DFT results

Ga in the Si(001) surface at a strain of +3% and H chemical potential Δμ = −0.365 eV
functional: r2SCAN
surface energy γ: 0.686 J m⁻²
potential at the clearing threshold: -1.07 eV
average surface stress f: 0.390 N/m
distance to the nearest phase boundary: 0.16 eV
energy change upon segregation ΔE_seg: -0.394 eV